{"formula": "CdZn3Se4 (cadmium zinc selenide)", "sg": "P21, #4", "case": "(101) surface", "xc": "r2SCAN+rVV10", "surface energy [J/m²]": 0.48}